r²SCAN+rVV10 gives ordered In0.875Ga0.125P (#216) (face: (1 0 0), rich: In) a surface energy of the most stable (100) termination in the In-rich limit of 0.85 J/m2.